{"formula": "cubic titanium dioxide", "sg": "Fm-3m", "xc": "HSE06", "remark": "without LO-TO splitting", "highest zone-center phonon frequency [cm⁻¹]": 608, "experiment": "TiO2 (rutile, P42/mnm): highest zone-centre phonon 826 cm⁻¹ (Raman-active B2g mode)"}
{"formula": "Ge2As2Te5", "sg": "P-3m1", "xc": "r²SCAN+rVV10", "remark": "without LO-TO splitting", "highest zone-center phonon frequency [cm⁻¹]": 194}
{"formula": "lithium rubidium sulfate (RbLiSO4)", "sg": "F-43m", "xc": "vdW-DF2", "remark": "without LO-TO splitting", "highest zone-center phonon frequency [cm⁻¹]": 1012}
{"formula": "RhSn", "sg": "P63/mmc", "xc": "PBEsol", "remark": "without LO-TO splitting", "highest zone-center phonon frequency [cm⁻¹]": 209}